Calculated properties

| formula | case | functional | remark | result |
|---|---|---|---|---|
| the reaction MoH2Cp2* → MoH2(Cp)* + (Cp)* on Mo(110) precovered with 1.7 (Cp) per nm² | 1.75 nm² cell | harmonic transition-state theory on r²SCAN+rVV10//rev-vdW-DF2 | the same calculation in rev-vdW-DF2 missed its lab check on clean surfaces' barriers; an adsorbate's ring lies on the surface, and has nearly left its metal; may be too fast, as any rise to the separated fragments isn't counted | log10(kf/s⁻¹) at 200 °C 9.4; log10(kf/s⁻¹) at 300 °C 10.0; log10(kf/s⁻¹) at 400 °C 10.5 |
| the reaction CH3CH2OH* → CH3CHOH* + H* on Ir(111) precovered with 7.8 CO per nm² | 1.03 nm² cell | harmonic transition-state theory on rev-vdW-DF2 | this method missed its lab check on clean surfaces' barriers; the layer rearranges into a higher form than its reference, and a lower one may exist | log10(kf/s⁻¹) at 200 °C 2.5; log10(kf/s⁻¹) at 300 °C 4.3; log10(kf/s⁻¹) at 400 °C 5.5; log10 of the reverse rate constant in s⁻¹ at 300 °C, per site at unit coverages 6.0; common logarithm of the reaction probability per surface collision from the gas phase at 300 °C, layer blocking not included -8.6 |
| reaction Ru(CH2CHCH2)2(cod)* → Ru(CH2CHCH2)(CH2CCH2)(cod)* + H* on Ru(0001) precovered with 1.9 CH2CHCH2 per nm² | 1.59 nm² cell, cod: 1,5-cyclooctadiene | harmonic transition-state theory on RPBE//rev-vdW-DF2 | may be too fast, as any rise to the separated fragments isn't counted; the reactant is unbound in this method, so this means little | log10(kf/s⁻¹) at 200 °C 6.6; log10(kf/s⁻¹) at 300 °C 7.8; log10(kf/s⁻¹) at 400 °C 8.7 |
| AlClI2* → AlI2* + Cl* on the Al-terminated Ni2Al3(10-11) surface | - | harmonic transition-state theory on RPBE//rev-vdW-DF2 | - | log10(kf/s⁻¹) at 200 °C 8.6; log10(kf/s⁻¹) at 300 °C 9.3; log10(kf/s⁻¹) at 400 °C 9.8; log10 of the reverse rate constant in s⁻¹ at 300 °C, per site at unit coverages 8.8; log10 of the reactive sticking probability at 300 °C 0.0 |
| the reaction AlF* → Al* + F* on Rh(100) | - | harmonic transition-state theory on RPBE//rev-vdW-DF2 | - | log10(kf/s⁻¹) at 200 °C -11.2; log10(kf/s⁻¹) at 300 °C -7.1; log10(kf/s⁻¹) at 400 °C -4.1; log10 of the reverse rate constant in s⁻¹ at 300 °C, per site at unit coverages 9.8; log10 of the reactive sticking probability at 300 °C 0.0 |
| reaction of adsorbed Hf(NH3)Br3 to give adsorbed Hf(HBr)(NH2)Br2 on a slab of HfN(100) terminated by Hf/N | - | harmonic transition-state theory on r²SCAN+rVV10//rev-vdW-DF2 | the same calculation in rev-vdW-DF2 missed its lab check on barriers | log10(kf/s⁻¹) at 200 °C -3.9; log10(kf/s⁻¹) at 300 °C -1.0; log10(kf/s⁻¹) at 400 °C 1.1 |
| MoBr4* + SiH3* → MoBr3* + SiH3Br* on Mo/Si-terminated t-MoSi2(110) | - | harmonic transition-state theory on rev-vdW-DF2 | this method missed its lab check on barriers | base-10 logarithm of the per-site forward rate constant in s⁻¹ at 200 °C and unit coverages 5.8; base-10 logarithm of the per-site forward rate constant in s⁻¹ at 300 °C and unit coverages 7.1; base-10 logarithm of the per-site forward rate constant in s⁻¹ at 400 °C and unit coverages 8.0; log10 of the reverse rate constant in s⁻¹ at 300 °C, per site at unit coverages 10.9 |
| elementary step CH2N* → CH2* + N* at the Al/Ru-terminated (110) surface of RuAl | - | harmonic transition-state theory on RPBE//rev-vdW-DF2 | - | log10(kf/s⁻¹) at 200 °C -3.5; log10(kf/s⁻¹) at 300 °C -0.5; log10(kf/s⁻¹) at 400 °C 1.6; log10 of the reverse rate constant in s⁻¹ at 300 °C, per site at unit coverages -1.8 |
| the reaction Co(EtCp)2* → Co(cyclo[C(CHCH3)CHCHCHCH])(EtCp)* + H* on Si-terminated CoSi2(111) precovered with 6.1 Co per nm² | 1.49 nm² cell | harmonic transition-state theory on r²SCAN+rVV10//rev-vdW-DF2 | the same calculation in rev-vdW-DF2 missed its lab check on clean surfaces' barriers; may include the slab's own magnetism; may be too fast, as any rise to the separated fragments isn't counted | log10(kf/s⁻¹) at 200 °C 9.0; log10(kf/s⁻¹) at 300 °C 9.7; log10(kf/s⁻¹) at 400 °C 10.2; log10 of the reactive sticking probability at 300 °C 0.0 |
| the reaction Cu(P(CH3)3)(Cp)* → Cu(Cp)* + P(CH3)3* on Al-terminated θ-CuAl2(001) precovered with 16.4 H per nm² | 1.83 nm² cell | harmonic transition-state theory on r²SCAN+rVV10//rev-vdW-DF2 | the same calculation in rev-vdW-DF2 missed its lab check on clean surfaces' barriers; the surface itself rearranges; the layer rearranges into a higher form than its reference, and a lower one may exist; may include a further rebuilding of the surface; may be too fast, as any rise to the separated fragments isn't counted | log10(kf/s⁻¹) at 200 °C 7.4; log10(kf/s⁻¹) at 300 °C 8.3; log10(kf/s⁻¹) at 400 °C 9.0; common logarithm of the reaction probability per surface collision from the gas phase at 300 °C, layer blocking not included -1.7 |
| reaction Si3H8* → SiH3SiH2* + SiH3* on Ni/Si-terminated NiSi(111) precovered with 1.9 (Cp) per nm² | periodic surface cell of 1.54 square nanometres | harmonic transition-state theory on RPBE//rev-vdW-DF2 | the reactant is unbound in this method, so this means little | log10(kf/s⁻¹) at 200 °C 0.8; log10(kf/s⁻¹) at 300 °C 2.6; log10(kf/s⁻¹) at 400 °C 3.8 |
| reaction H2O* + O* → 2 OH* on Si/Ti-terminated C54-TiSi2(131) (axes a < b < c) | - | harmonic transition-state theory on r²SCAN+rVV10//rev-vdW-DF2 | the same calculation in rev-vdW-DF2 missed its lab check on barriers | base-10 logarithm of the per-site forward rate constant in s⁻¹ at 200 °C and unit coverages 8.1; base-10 logarithm of the per-site forward rate constant in s⁻¹ at 300 °C and unit coverages 8.8; base-10 logarithm of the per-site forward rate constant in s⁻¹ at 400 °C and unit coverages 9.3; log10 of the reverse rate constant in s⁻¹ at 300 °C, per site at unit coverages 8.0 |
| reaction Cu(CF3C(O)CC(CF3)O)(hfac)* → Cu(hfac)* + CF3C(O)CC(CF3)O* on Al/Cu-terminated η2-CuAl(001) (axes b < c < a) | hfac: hexafluoroacetylacetonate | harmonic transition-state theory on optB88-vdW//rev-vdW-DF2 | the same calculation in rev-vdW-DF2 missed its lab check on barriers; only an estimate, as no saddle converged | log10(kf/s⁻¹) at 200 °C 6.1; log10(kf/s⁻¹) at 300 °C 7.3; log10(kf/s⁻¹) at 400 °C 8.1; log10 of the reverse rate constant in s⁻¹ at 300 °C, per site at unit coverages 1.7 |
| reaction Pt(CH3)3(Cp)* + O* → Pt(CH2)(CH3)2(Cp)* + OH* on Pt(111) | - | harmonic transition-state theory on optB88-vdW//rev-vdW-DF2 | the same calculation in rev-vdW-DF2 missed its lab check on barriers | base-10 logarithm of the per-site forward rate constant in s⁻¹ at 200 °C and unit coverages 0.3; base-10 logarithm of the per-site forward rate constant in s⁻¹ at 300 °C and unit coverages 2.4; base-10 logarithm of the per-site forward rate constant in s⁻¹ at 400 °C and unit coverages 3.9 |